DFT-r2SCAN gives Ru4Al3 (R-3) a total magnetic moment per atom of 0.00 μB per atom. r2SCAN+rVV10 gives LaHfAsS2 (Pnma) a total magnetic moment per atom of 0.00 μB per atom. DFT-HSE06 predicts that ZrGe7O16 (Immm) has a total magnetic moment per atom of 0.00 μB per atom. HSEsol predicts that InNbN2 (indium niobium nitride) (P6_3/mmc) has a total magnetic moment per atom of 0.00 μB per atom.